Compound, Method, Remark, Result
a-Si0.64Zr0.25Al0.11O0.835N0.74, r²SCAN+rVV10, a learned potential made the glass, gravimetric density 3.632 g cm⁻³; Young's modulus 156 GPa; mean coordination of the cations 4.55; mean bond length ⟨d⟩ 1.867 Å; energy of formation ΔEf -2.18 eV per atom
amorphous As32Ge10S58, r²SCAN+rVV10, a learned potential made the glass, gravimetric density 3.055 g cm⁻³; Young's modulus 15.3 GPa; mean coordination 2.52; mean bond length ⟨d⟩ 2.285 Å; energy of formation ΔEf -0.132 eV per atom
a-Si0.79Mg0.21O0.488N0.868, r²SCAN+rVV10, a learned potential made the glass, gravimetric density 2.939 g cm⁻³; Young's modulus 189 GPa; mean coordination of the cations 4.23; mean bond length ⟨d⟩ 1.819 Å; energy of formation ΔEf -1.73 eV per atom
a-Sb10Te90, r²SCAN+rVV10, a learned potential made the glass, Young's modulus 20.1 GPa; energy of formation ΔEf 0.0925 eV per atom
amorphous Bi17Te83 oxide, r²SCAN with HSE06's shift, a learned potential made the glass, calculated Tauc gap 3.68 eV; n(633 nm) 2.178
amorphous Ge9Sb5Te86, r²SCAN+rVV10, a learned potential made the glass, gravimetric density 5.671 g cm⁻³; Young's modulus 20.7 GPa; mean coordination 2.42; mean bond length ⟨d⟩ 2.792 Å; energy of formation ΔEf 0.0863 eV per atom
amorphous 57SiO2-25.7MgO-11.7Al2O3-5.6TiO2 (mol%), r2SCAN, a learned potential made the glass, static dielectric constant ε0 6.60
amorphous 30.2Ta2O5-56.1HfO2-13.7Al2O3 (mol%), r2SCAN, a learned potential made the glass, static dielectric constant ε0 15.5
amorphous 45.1Ga2O3-18.9In2O3-36.1ZnO (mol%), r²SCAN+rVV10, a learned potential made the glass, gravimetric density 5.711 g cm⁻³; Young's modulus 108 GPa; mean coordination of the cations 4.72; mean bond length ⟨d⟩ 1.980 Å; energy of formation ΔEf -1.87 eV per atom
amorphous 86.4TiO2-8.5Nb2O5-5.1Ta2O5 (mol%), r2SCAN, a learned potential made the glass, static dielectric constant ε0 30.4
amorphous 47.6Al2O3-38.7TiO2-13.7Y2O3 (mol%), r2SCAN, a learned potential made the glass, static dielectric constant ε0 13.4
amorphous Ge44Si14Te24Se18, r²SCAN+rVV10, a learned potential made the glass, gravimetric density 4.757 g cm⁻³; Young's modulus 35.1 GPa; mean coordination 3.16; mean bond length ⟨d⟩ 2.514 Å; energy of formation ΔEf 0.00368 eV per atom